Simulation summary

ScWMoB6 in R3m by DFT-r2SCAN => shear modulus 241 GPa, Young's modulus 557 GPa
yttrium zirconium oxide (Y₂Zr₂O₇) in Ama2 by DFT-r2SCAN => shear modulus 91 GPa, Young's modulus 231 GPa
PbZrO3 in R3c by r2SCAN+rVV10 => shear modulus 54 GPa, Young's modulus 139 GPa
lithium copper gallium silicide (Li₈Cu₁₆GaSi₇) in Fm3̄m by DFT-r2SCAN => shear modulus 61 GPa, Young's modulus 155 GPa
CsRb₅BaSi₈O₂₀ in Pm by DFT-r2SCAN => shear modulus 19 GPa, Young's modulus 50 GPa
NbMoCN in Pmm2 by DFT-PBEsol => shear modulus 240 GPa, Young's modulus 587 GPa
WBSe₃ in R3̄m by r2SCAN+rVV10 => shear modulus 39 GPa, Young's modulus 94 GPa
Os3H in R-3c by DFT-r2SCAN => shear modulus 239 GPa, Young's modulus 599 GPa
nickel indium sulfide (Ni₃In₂S₂) in R3̄m by DFT-r2SCAN => shear modulus 40 GPa, Young's modulus 105 GPa
Zr₂Rh₂GeTe in P4̄m2 by DFT-PBEsol => shear modulus 64 GPa, Young's modulus 170 GPa
K2PdH6 in Fm-3m by r2SCAN+rVV10 => shear modulus 10 GPa, Young's modulus 26 GPa
scandium bismuth antimonide (Sc₃BiSb₂) in P3̄m1 by DFT-r2SCAN => shear modulus 39 GPa, Young's modulus 98 GPa
indium sulfide (In₄S₅) in R3̄m by DFT-r2SCAN => shear modulus 16 GPa, Young's modulus 41 GPa
CaAlSi4 in R-3m by DFT-r2SCAN => shear modulus 53 GPa, Young's modulus 127 GPa
mercury niobium oxide (Hg₂Nb₂O₇) in Fd3̄m by DFT-r2SCAN => shear modulus 75 GPa, Young's modulus 195 GPa
Se₂S in C2 by r2SCAN+rVV10 => shear modulus 10 GPa, Young's modulus 26 GPa